First-principles data

Within r2SCAN with HSE06 band edges, a N dopant on a Sb site in half-Heusler PdSbY (F-43m) (in the growth that favours it most) is found to have a defect formation enthalpy with the Fermi energy at midgap of 4.09 eV.
Within r2SCAN with HSE06 band edges, a Ge dopant on a P site in skutterudite cobalt triphosphide (in the growth that favours it most) is found to have a defect formation enthalpy with the Fermi energy at midgap of -0.02 eV.
Ga on Ge's site in orthorhombic GeS2 (Fdd2) (site 8a at 0 0 0, in the growth that favours it most) was studied in r2SCAN+rVV10 with HSE06 band edges (remark: further charges may be stable), where its defect formation enthalpy with the Fermi energy at midgap equals 0.37 eV.
S on P's site in SrCaP2 (P-62m) (site 4h at 1/3 2/3 0.31, in the growth that favours it most) was studied in r2SCAN+rVV10 with HSE06 band edges, where its defect formation enthalpy with the Fermi energy at midgap equals 1.32 eV.
A Ba dopant on a Rb site in scheelite-type rubidium periodate (in equilibrium with the phases into which the crystal would decompose) was studied in r2SCAN with HSE06 band edges (remark: further charges may be stable), where its defect formation enthalpy with the Fermi energy at midgap equals -0.55 eV.
Within r2SCAN with HSE06 band edges, a F dopant on an O site in maricite-type AgMgO4V (site 4c at 0.38 0.25 0.71, in equilibrium with the phases into which the crystal would decompose) is found to have a defect formation enthalpy with the Fermi energy at midgap of 1.39 eV.
A N dopant on a Se site in Mg2SeTe (I-42d) (in the growth that favours it most) was studied in r2SCAN+rVV10 with HSE06 band edges (remark: further charges may be stable), where its defect formation enthalpy with the Fermi energy at midgap equals 1.19 eV.
Within r2SCAN with HSE06 band edges, Si vacancy in Be2Si2As3P (C2) (in the growth that favours it most) (remark: further charges may be stable) is found to have a defect formation enthalpy with the Fermi energy at midgap of 2.45 eV.
Within r2SCAN with HSE06 band edges, a vacancy on the N sublattice in N2SiSr (P2_1/c) (site 4e at 0.29 0.09 0.92, in the growth that favours it most) is found to have a defect formation enthalpy with the Fermi energy at midgap of 1.41 eV.
Within r2SCAN with HSE06 band edges, a vanadium dopant on a Ta site in AgS3Ta (Cmcm) (in the growth that favours it most) is found to have a defect formation enthalpy with the Fermi energy at midgap of 1.27 eV.
C vacancy in C9H10N4S2 (P-1) (site 2i at 0.09 0.72 0.44, in equilibrium with the phases into which the crystal would decompose) was studied in r2SCAN+rVV10 with HSE06 band edges, where its defect formation enthalpy with the Fermi energy at midgap equals 0.48 eV.
Within r2SCAN with HSE06 band edges, a N dopant on an O site in Ca2MgWO6 (calcium magnesium tungstate) (P2_1/c) (site 4e at 0.26 0.72 0.45, in the growth that favours it most) (remark: further charges may be stable) is found to have a defect formation enthalpy with the Fermi energy at midgap of 2.11 eV.